Simulation summary

- wurtzite GaN [P6₃mc], As_N-Zn_Ga associate, charge state +1: DFT-r2SCAN (remark: such values missed their lab check, which had only other elements; the ground state's spin is unsure) initial-state ΔEB(Ga 2p) w.r.t. perfect crystal (avg. of 2 atoms at r = 2.9 Å from defect center, lower-valued of 2 site types at this r) 0.68 eV, initial-state Ga 2p core-level binding energy shift relative to the pristine crystal for an atom 2.9 Å from the defect center (higher value of 2 inequivalent site types at that distance) 0.72 eV, Ga 2p ΔBE (initial state, defective minus perfect crystal, 3-atom average at 3.3 Å from the defect center) 0.27 eV, Ga 2p ΔBE (initial state, defective minus perfect crystal, 2-atom average at 3.6 Å from the defect center) 0.31 eV, Ga 2p ΔBE (initial state, defective minus perfect crystal, 2-atom average at 3.8 Å from the defect center) 0.42 eV